Calculated properties

* Au3NbSe2Te2 [Cmm2]: GGA-PBEsol electron effective mass 0.29 m_0
* ZnIn4As4S [R3m]: HSE12s electron effective mass 0.05 m_0
* Sr3Bi2O4Te2 [R-3m]: r²SCAN+D3(BJ) electron effective mass 0.48 m_0
* ScInN2 [P2/m]: r²SCAN electron effective mass 0.50 m_0
* Mg3Zn3S2Se2Te2 [P1]: r²SCAN+D4 electron effective mass 0.20 m_0
* RbCaSbCl6 [P312]: r²SCAN electron effective mass 1.27 m_0
* CuIrSnS4 [Imma]: GGA-PBEsol electron effective mass 0.43 m_0
* Mg3CdO4 [R-3m]: r²SCAN electron effective mass 0.40 m_0
* MgZnSe2 [Pmma]: GGA-PBEsol electron effective mass 0.12 m_0
* CsRbSe [P4/nmm]: MS-B86bl electron effective mass 0.32 m_0
* Ca3Hf2ZrO9 [Cmmm]: r²SCAN electron effective mass 0.54 m_0
* PbB2ZrS6 [R-3]: LDA electron effective mass 0.34 m_0
* SnTl2Se2O8 [R-3m]: TM electron effective mass 0.56 m_0
* Tl2LiYI6 [Fm-3m]: N12 (remark: doubtful) electron effective mass 0.42 m_0
* Cd4Bi6O13 [Amm2]: LDA (remark: doubtful) electron effective mass 0.31 m_0
* Li2Sc2Se3Te [C2]: GGA-PBEsol electron effective mass 1.12 m_0
* NaAuAl2Se4 [I-4]: PBEsol+D4 electron effective mass 0.14 m_0
* Pb3S2Se [Immm]: rVV10 (remark: doubtful) electron effective mass 0.14 m_0
* CsNaH4N2 [Pm]: r²SCAN electron effective mass 0.48 m_0
* LaPbO2Br [I4mm]: GGA-PBEsol electron effective mass 0.43 m_0
* LaAuS2 [C2/m]: GGA-PBEsol electron effective mass 0.39 m_0
* Na2CdZn3AlGaO8 [P1]: r²SCAN electron effective mass 0.29 m_0
* BiAs3S6 [P21/m]: r²SCAN+D3(BJ) electron effective mass 0.45 m_0
* Pb5ZnS6 [P-3m1]: r²SCAN electron effective mass 0.28 m_0